Simulation summary

LAK on r2SCAN geometries predicts that an In atom (bonded to 6 O; 3.94 Å from the defect) at interstitial H (charge +1; as a hydroxyl; nearest metals In at 2.6 Å, In at 2.7 Å, In at 2.7 Å, In at 2.8 Å and In at 2.8 Å) in amorphous In-Zn oxide (In:Zn = 5:1) (remark: such values missed their lab check, which had only other elements; a learned potential made the glass) has a quadrupole coupling C_Q of ¹¹⁵In of -238 MHz. HSE06 on r2SCAN geometries gives an In atom (bonded to 5 O at 2.02 to 2.27 Å) in amorphous In-Ga oxide (In:Ga = 3:1) (defect-free, quenched sample 6) (remark: such values missed their lab check, which had only other elements; a learned potential made the glass) a quadrupole coupling C_Q of ¹¹⁵In of -303 MHz. LAK on r2SCAN geometries predicts that an In atom (neighbours O at 2.02, 2.27, 2.27 and 2.30 Å; H at 1.77 Å; nearest metal In at 3.01 Å; 1.77 Å from the defect) at an O vacancy holding one H (charge -1; as H on metal; the missing O was bonded to 3 In and 1 Zn; nearest metals In at 1.8 Å, In at 2.3 Å, Zn at 2.7 Å, In at 3.7 Å and In at 3.8 Å) in amorphous oxide of In and Zn in the atomic ratio 2:1 (remark: such values missed their lab check, which had only other elements; a learned potential made the glass; it may ionize in a larger cell; metals trap two of the electrons, and in HSE06 such forms are almost never as stable as charge +1) has a quadrupole coupling C_Q of ¹¹⁵In of -431 MHz and a field-gradient asymmetry η of 0.29. r²SCAN gives an In atom (bonded to 5 O at 2.03 to 2.18 Å) in amorphous In-Ga oxide (In:Ga = 2:1) (defect-free, quenched sample 4) (remark: such values missed their lab check, which had only other elements; a learned potential made the glass) a quadrupole coupling C_Q of ¹¹⁵In of -222 MHz and a field-gradient asymmetry η of 0.51.